K2CdSiSe4 [I-4], (100) surface, 7.5 Å film
functional: LDA
remark: doubtful: it includes the strain energy of another functional's geometry
surface energy σ: 0.28 J/m²

B3NP2(100) surface [No. 44], 7.5 Å film
functional: MACE-MPA-0 (machine-learned potential)
surface energy σ: 1.13 J/m²

Al2In2N3P(010) surface [No. 8], 8.8 Å film
functional: r²SCAN
surface energy σ: 1.02 J/m²

zinc-blende cadmium telluride(110) surface [No. 216], 7.0 Å film
functional: GGA-PBE
surface energy σ: 0.23 J/m²

TiMo5 [P4/mmm], (101) surface, 12.0 Å film
functional: LDA
remark: doubtful: it includes the strain energy of another functional's geometry
surface energy σ: 3.47 J/m²

Heusler AgAuZn2(110) surface, 8.8 Å film
functional: r2SCAN+rVV10
remark: doubtful: it includes the strain energy of another functional's geometry
surface energy σ: 1.13 J/m²

CaCo2P2(100) surface [No. 139], 7.6 Å film
functional: GGA-PBEsol
surface energy σ: 1.54 J/m²

Cd3F2Br4 [I4/mmm], (100) surface, 8.1 Å film
functional: PBE+D4
remark: doubtful: it includes the strain energy of another functional's geometry
surface energy σ: 0.16 J/m²

Mo4W(010) surface [No. 69], 8.8 Å film
functional: PET-OMAD-S (machine-learned potential)
surface energy σ: 3.08 J/m²

β-tin-type indium(III) antimonide(100) surface [No. 119], 14.5 Å film
functional: PBEsol+D3(BJ)
remark: doubtful: it includes the strain energy of another functional's geometry
surface energy σ: 0.77 J/m²

antifluorite lithia(111) surface, 7.9 Å film
functional: SevenNet-0 (machine-learned potential)
surface energy σ: 0.48 J/m²

costibite cobalt antimony sulfide(010) surface, 9.7 Å film
functional: r²SCAN
remark: doubtful: it includes the strain energy of another functional's geometry
surface energy σ: 1.43 J/m²

Fe5Mn(100) surface [No. 10], 9.6 Å film
functional: PET-OMat-S (machine-learned potential)
surface energy σ: 2.74 J/m²

GaN3Sc2(010) surface [No. 71], 9.0 Å film
functional: GGA-PBE
surface energy σ: 0.92 J/m²

MoNi(100) surface [No. 129], 11.0 Å film
functional: GGA-PBE
surface energy σ: 2.37 J/m²

MoW2(10-10) surface [No. 164], 11.6 Å film
functional: GGA-PBE
remark: doubtful: it includes the strain energy of another functional's geometry
surface energy σ: 3.58 J/m²

O5TaV(001) surface [No. 11], 12.4 Å film
functional: LDA+U
remark: doubtful: it includes the strain energy of another functional's geometry
surface energy σ: 0.89 J/m²

CoFe [P-6m2], (11-20) surface, 5.0 Å film
functional: GGA-PBE
remark: not the ground state
surface energy σ: 2.07 J/m²

Al2Ga2N3P(110) surface [No. 42], 9.5 Å film
functional: SevenNet-l3i5 (machine-learned potential)
surface energy σ: 1.33 J/m²

MgZnS2 [R3m], (11-20) surface, 3.9 Å film
functional: GGA-PBEsol
surface energy σ: 0.47 J/m²

Pd2SiGe [P21], (001) surface, 10.7 Å film
functional: r²SCAN
remark: doubtful: it includes the strain energy of another functional's geometry
surface energy σ: 0.58 J/m²

C2GeSi2Sn(100) surface [No. 44], 6.2 Å film
functional: GGA-PBEsol
surface energy σ: 1.68 J/m²

C2NbTa(11-20) surface [No. 187], 3.7 Å film
functional: PET-MAD-S 1.6 (machine-learned potential)
surface energy σ: 2.57 J/m²

Nb2CN [Imm2], (100) surface, 6.0 Å film
functional: GGA-PBE
surface energy σ: 2.65 J/m²